According to HSE06, orthorhombic strontium zinc oxide in Pnma has a formation energy of -2.15 eV/atom.

According to r²SCAN+U, monoclinic Bi2MnPdO6 in C2/c has a shear modulus of 57 GPa and a Young's modulus of 148 GPa.

According to HSE06+D3, HfSnTe4 in Cmc21 has a volume of 29.0 Å³/atom.

According to r2SCAN, SrIrIn5 in P4/mmm has a density of 8.28 g/cm³, an energy above competing phases of 28 meV/atom, a cohesive energy of 3.39 eV/atom and a states at Fermi level of 0.30 per eV per atom.